{"compound": "orthorhombic Hg2O", "space_group": "Pccn", "method": "HSE", "theoretical direct band gap [eV]": 1.78}
{"compound": "triclinic CsPb2InSe6", "space_group": "P1", "method": "HSEsol", "theoretical direct band gap [eV]": 1.38, "mass per unit volume [g/cm³]": 5.78}
{"compound": "hexagonal NaTaS2", "space_group": "P-6m2", "method": "HSE", "theoretical direct band gap [eV]": 1.95}
{"compound": "trigonal BiCuTeBr2", "space_group": "P-3m1", "method": "HSEsol", "theoretical direct band gap [eV]": 1.55, "bandgap calculated with spin–orbit coupling (SOC) [eV]": 0.72, "mass per unit volume [g/cm³]": 6.17, "signed distance to the hull of all other phases (positive above) [meV/atom]": 35}
{"compound": "trigonal Bi2Ge5Te8", "space_group": "P-3m1", "method": "HSE", "theoretical direct band gap [eV]": 0.78}
{"compound": "orthorhombic CuCoF6", "space_group": "Pnn2", "method": "r²SCAN", "theoretical direct band gap [eV]": 0.82}
{"compound": "orthorhombic Cs2TlCuF6", "space_group": "Cmmm", "method": "r2SCAN+rVV10", "theoretical direct band gap [eV]": 0.64}
{"compound": "orthorhombic CsFe2Se3", "space_group": "Cmcm", "method": "r²SCAN", "theoretical direct band gap [eV]": 1.40}
{"compound": "Li2TiTe3", "space_group": "C2/m", "method": "HSE", "theoretical direct band gap [eV]": 0.74}
{"compound": "Cs3Ca2MgBi3", "space_group": "Pmmn", "method": "HSE", "theoretical direct band gap [eV]": 1.42}
{"compound": "Li3P", "space_group": "R3m", "method": "LAK", "theoretical direct band gap [eV]": 2.79}
{"compound": "tetragonal CsMgBi", "space_group": "P4/nmm", "method": "HSEsol", "theoretical direct band gap [eV]": 1.20, "mass per unit volume [g/cm³]": 5.45, "signed distance to the hull of all other phases (positive above) [meV/atom]": -142}
{"compound": "Si2(NH3)NH3Cl10", "space_group": "P1", "method": "r2SCAN+D4", "theoretical direct band gap [eV]": 3.91}
{"compound": "monoclinic Cs4NiO2Br3", "space_group": "P21/m", "method": "r2SCAN+U", "theoretical direct band gap [eV]": 1.98}
{"compound": "trigonal Si16Sb8As30Te9", "space_group": "P-3", "method": "HSE", "theoretical direct band gap [eV]": 0.65}
{"compound": "tetragonal NaAgTe", "space_group": "P4/nmm", "method": "HSEsol", "theoretical direct band gap [eV]": 1.18, "mass per unit volume [g/cm³]": 5.73, "signed distance to the hull of all other phases (positive above) [meV/atom]": -46}